Calculated properties

compound  space group  system  functional  remark  surface formation energy [J/m2]
barium calcium sulfide (Ba$_2$CaS$_3$)  Immm, no. 71  (001) face, 13.0-Å-thick slab  r2SCAN meta-GGA  -  0.69
Ti2Ni2Zn3  R-3m  (0001) surface, 12.4 Å film  vdW-DF2  doubtful: it includes the strain energy of another functional's geometry  0.63
CoCuInBi  Pmc21  (010) surface, 5.5 Å film  HISS  doubtful: it includes the strain energy of another functional's geometry  -0.55
Pt$_3$Al$_2$ intermetallic  P6$_3$/mmc, no. 194  (0001) face, 13.0-Å-thick slab  SOGGA  doubtful: it includes the strain energy of another functional's geometry  1.43